At the DFT (r2SCAN) level, the hafnium nitride Hf₄N (Cmmm) shows an E_form of -0.8 eV atom⁻¹.
At the DFT (PBEsol) level, calcium wolframate (P2/c) shows an E_form of -2.7 eV atom⁻¹. In the lab, CaWO4 (scheelite, I41/a) shows a formation enthalpy of -1645.2 kJ/mol, or -2.8419 eV/atom (298.15 K).
At the DFT (r2SCAN) level, disodium tetrachloromercurate (Cmmm) shows an E_form of -1.5 eV atom⁻¹.
At the vdW-DF-cx level, Cd₂YSbO₆ (R3) shows an E_form of -2.1 eV atom⁻¹.
According to MACE-MPA-0 (machine-learned potential), the Pt-Au compound PtAu₃ (P6̄m2) has an E_form of 0.0 eV atom⁻¹.
At the r2SCAN+rVV10 level, the potassium lutetium iron selenide KLu₂FeSe₆ (R3̄) (remark: doubtful: it includes the strain energy of another functional's geometry) shows an E_form of -1.1 eV atom⁻¹.
According to DFT (PBEsol), manganese distannide (P4/mmm) (remark: not the ground state) has an E_form of 0.2 eV atom⁻¹. Measurements on MnSn2 (tetragonal, I4/mcm) find a formation enthalpy of -27.4 kJ/mol, or -0.0947 eV/atom (298 K).
At the DFT (r2SCAN) level, the magnesium lead tin sulfide MgPb₃SnS₅ (R3m) shows an E_form of -0.8 eV atom⁻¹.
According to DFT (r2SCAN), CuAgGeSeTe2 (P21) has an E_form of -0.1 eV atom⁻¹.
At the DFT (LDA) level, the indium tin antimonide InSnSb (F4̄3m) shows an E_form of 0.2 eV atom⁻¹.
At the DFT (PBEsol) level, MgHgSi₂P₄ (I4̄) shows an E_form of -0.3 eV atom⁻¹.
According to hybrid DFT (HSE06), InAl3P2Bi2 (Amm2) has an E_form of -0.2 eV atom⁻¹.
At the r2SCAN+SOC level, the hafnium carbide Hf₃C₂ (P3̄m1) shows an E_form of -0.9 eV atom⁻¹.
According to DFT (LDA), the indium gallium aluminum antimonide InGaAl₂Sb₄ (Cm) has an E_form of -0.1 eV atom⁻¹.
At the DFT (PBEsol) level, L12 TaIr₃ (Pm3̄m) shows an E_form of -0.7 eV atom⁻¹.
At the BLYP level, the Ca-Au-Pd compound Ca₂AuPd (P4/mmm) shows an E_form of -1.0 eV atom⁻¹.
At the r2SCAN+D3(BJ) level, HfNb3C4 (Cmmm) shows an E_form of -0.8 eV atom⁻¹.
At the BLYP level, the Zr-Cd compound Zr₂Cd (I4/mmm) shows an E_form of -0.1 eV atom⁻¹.
According to DFT (PBEsol), the radium palladium bromide RaPdBr₆ (R3̄m) has an E_form of -1.1 eV atom⁻¹.
At the hybrid DFT (HSE06) level, the V-Cu compound VCu₂ (P6/mmm) (remark: doubtful: it includes the strain energy of another functional's geometry) shows an E_form of 0.2 eV atom⁻¹.
According to DFT (PBEsol), caesium auride oxide (Pm3̄m) has an E_form of -0.7 eV atom⁻¹.
At the DFT (LDA) level, MgCdGe₂P₄ (I4̄) shows an E_form of -0.2 eV atom⁻¹.
According to DFT (r2SCAN), WMoSiGe₃ (Cm) has an E_form of -0.1 eV atom⁻¹.
At the DFT (r2SCAN) level, RbZn5 (P6/mmm) shows an E_form of 0.1 eV atom⁻¹.